We ran a fit to the RPA's screening (on r2SCAN's bands) on Li2 Se3 Sn1 (Imm2) and found that its screening parameter is 1.13 Å⁻¹.
When Fr3Bi2Cl9 (R3m) is calculated with a fit to the RPA's screening (on r2SCAN's bands), the screening parameter is 1.23 Å⁻¹.
When Br4 H8 N2 (P$\bar{4}$2m) is calculated with a fit to the RPA's screening (on r2SCAN's bands), the screening parameter is 1.14 Å⁻¹.
When Be1 C1 Mg1 (P6$_{3}$/mmc) is calculated with a fit to the RPA's screening (on r2SCAN's bands), the screening parameter is 1.32 Å⁻¹.
We ran a fit to the RPA's screening (on r2SCAN's bands) on Cd1 F6 Tl4 (I4/mmm) and found that its screening parameter is 1.22 Å⁻¹.
We ran a fit to the RPA's screening (on r2SCAN's bands) on K3BeH5 (I4/mcm) and found that its screening parameter is 1.22 Å⁻¹.
We ran a fit to the RPA's screening (on r2SCAN's bands) on O7 S1 Si2 (P4$_{1}$2$_{1}$2) and found that its screening parameter is 1.33 Å⁻¹.
When Al2 Be1 S4 (Pnma) is calculated with a fit to the RPA's screening (on r2SCAN's bands), the screening parameter is 1.27 Å⁻¹.